Calculated properties

According to harmonic transition-state theory on optB88-vdW//rev-vdW-DF2, N2O* → N2* + O* on acac-precovered Ru(0001) (2.5 acac/nm²) (1.59 nm² cell, acac: acetylacetonate) (remark: the same calculation in rev-vdW-DF2 missed its lab check on clean surfaces' barriers) has a log₁₀ of the forward rate constant kf (s⁻¹) at 200 °C of 12.5, a log₁₀ of the forward rate constant kf (s⁻¹) at 300 °C of 12.7, a log₁₀ of the forward rate constant kf (s⁻¹) at 400 °C of 12.8, a log10 of the backward rate constant in site⁻¹ s⁻¹ at 300 °C and unit coverages of -11.8 and a log10 of the reactive sticking coefficient at 300 °C, neglecting site blocking by the layer of 0.0. According to r2SCAN-D4//ωB97X-D3(BJ), the reaction of Nb(CH3)3Cl2 with HI to form Nb(CH3)3ClI and HCl in the gas phase (remark: the same calculation in ωB97M-V missed its lab check on activation energies) has an activation enthalpy ΔH‡ at 298 K for the singlet pathway from isolated reactants of 44.5 kJ mol⁻¹. At the ωB97M-V/SMD//B3LYP-D4 with 12 explicit outer waters level, the aqueous half-reaction [WO3F(OH)]²⁻ + H2O + H⁺ + e⁻ ⇌ [WOF(OH)4]²⁻ (remark: the method's mean absolute error on like measurements is 0.19 V) shows a standard reduction potential vs. SHE of -0.41 V. According to transition-state theory with Eckart tunneling on PW6B95-D3(BJ)//ωB97X-D3(BJ), the gas-phase ligand exchange BBr3 + AlI3 → BBr2I + AlBrI2 (remark: not checked against measurements; overstated, as the saddle lies below the reactants) has a log10 rate constant (cm3 molecule-1 s-1, 100 °C, high-P limit) of -12.6, a log10 rate constant (cm3 molecule-1 s-1, 200 °C, high-P limit) of -13.3, a log10 rate constant (cm3 molecule-1 s-1, 300 °C, high-P limit) of -13.7 and a log10 rate constant (cm3 molecule-1 s-1, 400 °C, high-P limit) of -14.0. According to r2SCAN on r2SCAN+rVV10 geometries, an isolated slab with 5 metal-atom layers built from bulk ferroelectric Pca21 HfO2 in the (111) orientation (polar along c, 1 N_O (positive face) and 1 F_O (negative face) per 45 Å² surface cell) (remark: not checked against measurements) has an energy change from the bare film (per pair of charges put on the faces, taking up HF and NH3 and giving off H2O, negative if favorable) of -0.032 eV and a vacuum level of the positively polarized surface relative to the negatively polarized surface of -0.30 eV. According to r2SCAN with semicore states, an O atom (bonded to 2 In and 1 Ga at 1.87 to 2.16 Å) in amorphous InGaZnO_x (In/Ga/Zn molar ratio 1/1/2) (quenched structure 8, no defects) (remark: such values missed their lab check; a learned potential made the glass) has a ¹⁷O quadrupole coupling constant (C_Q) of 5.16 MHz. At the RPBE//rev-vdW-DF2 level, the ring species C(C)CHCHCHCH adsorbed on HfSi(210) with Si as the outermost layer (b axis shortest, a axis longest) (remark: the same calculation in rev-vdW-DF2 missed its lab check) shows a formation energy relative to CH4(g) and H2(g) of 8.38 eV. According to HSE06 on r2SCAN geometries, an In atom (with a share of the trapped electrons; neighbours O at 2.17, 2.21, 2.25 and 2.44 Å; nearest metal Ga at 3.18 Å; 4.09 Å from the defect) at interstitial H (charge -1; as a hydroxyl; nearest metals Ga at 2.2 Å, Zn at 2.3 Å, In at 2.4 Å, In at 3.0 Å and In at 3.0 Å) in amorphous InGaZnO_x (In/Ga/Zn molar ratio 2/1/1) (remark: such values missed their lab check, which had only other elements; a learned potential made the glass; it may ionize in a larger cell; metals trap two of the electrons, and in HSE06 such forms are almost never as stable as charge +1) has a ¹¹⁵In quadrupole coupling C_Q (eQV_zz/h) of -140 MHz and an electric field gradient asymmetry parameter of 0.39.